Task: estimate the r2SCAN meta-GGA result for Zn2GeS4 (I-42m).
Answer: bulk modulus 48 GPa

Task: estimate the r2SCAN meta-GGA result for the (10-10) surface of TaRhGa (P-62m).
Answer: surface energy 2.23 J/m2

Q: What does r2SCAN+rVV10 give for GaSiO3 (P-31m)?
A: The net magnetic moment is 0.00 μB/atom.

Task: estimate the r2SCAN+rVV10 result for In2V2O7 (C2/m).
Answer: elongation of the equilibrium shape 1.088, flatness of the equilibrium shape 1.03, share of the equilibrium shape on its main form of face 22 %, mean surface energy of the equilibrium shape 1.05 J/m² and formation energy of a 5 nm particle -2.189 eV per atom

Q: What does r2SCAN meta-GGA give for Pt5ZnP (P4/mmm)?
A: The bulk modulus is 233 GPa.

Q: What does r2SCAN meta-GGA give for a (01-12) slab of Ti8C2N3 (R-3m)?
A: The surface energy is 1.95 J/m2.

Task: estimate the r2SCAN meta-GGA result for a (210) slab of B20 FeSi (ISPIN = 1).
Answer: surface energy 2.96 J/m2

Task: estimate the r2SCAN+rVV10 result for Hf2Hg (I4/mmm).
Answer: computed band gap 0.00 eV

Q: What does r2SCAN meta-GGA give for Zr4SiC2 (Cmcm)?
A: The bulk modulus is 168 GPa.

Q: What does HSE06 hybrid DFT give for Ca3CrN4 (Pmn2_1)?
A: The least vertical distance from the electrons' band to the next, near its edge, in HSE06, up to 5 eV is 0.02 eV.

Q: What does r2SCAN+rVV10 give for the (101) surface of SnSe2 (I-42d) (remark: about 0.6 eV more on a face of like energy)?
A: The semilocal electron affinity is 4.11 eV and the semilocal ionisation energy is 5.61 eV.
As measured, SnSe2 (P-3m1) has an electron affinity of 5.18 eV (n-type).

Task: estimate the r2SCAN meta-GGA result for a (112) slab of PdZn3 (I4/mmm).
Answer: surface energy 1.14 J/m2

Q: What does r2SCAN meta-GGA give for La2Pd2O7 (Fd-3m)?
A: The shear modulus is 78 GPa and the Young's modulus is 203 GPa.

Q: What does RPBE give for LaPt4Zn6 (P-6m2)?
A: The adsorption energy of Cl less that of OH by RPBE is -0.68 eV.

Task: estimate the r2SCAN+rVV10 result for HgIn (R-3m).
Answer: density 10.54 g/cm³, energy above competing phases -9 meV/atom, cohesive energy 1.72 eV/atom and states at Fermi level 0.41 per eV per atom

Q: What does r2SCANh give for Y8MgSc18N27 (P-3m1)?
A: The formation energy is -2.01 eV/atom.

Task: estimate the r2SCAN meta-GGA result for MgTa2O6 (P4_2/mnm).
Answer: electronic permittivity by r2SCAN 4.68

Task: estimate the r2SCAN meta-GGA result for a (111) slab of Pr2ErSi2 (P4/mbm).
Answer: surface energy 1.26 J/m2

Task: estimate the DFT (PBEsol) result for Pt3Si (Pnma).
Answer: formation energy -0.54 eV/atom
Experiment gives Pt3Si (phase not stated) a formation enthalpy of -210.9 kJ/mol.

Task: estimate the r2SCAN+rVV10 result for GeSb4Se4 (P-3m1).
Answer: formation energy -0.18 eV/atom

Q: What does r2SCAN+rVV10 give for a (010) slab of LaMg5Ga2 (Amm2)?
A: The surface energy is 0.88 J/m2.

Q: What does r2SCAN meta-GGA give for a (11-20) slab of MgZnSn (P6_3mc)?
A: The surface energy is 0.67 J/m2.

Q: What does r2SCAN meta-GGA give for K2Sn2O3 (I213)?
A: The formation energy is -1.59 eV/atom.

Q: What does DD-r2SCANH with spin-orbit coupling give for Pb3HgNb2O9 (Cm)?
A: The excess of the least direct gap over the band gap by DD-r2SCANH is 0.07 eV.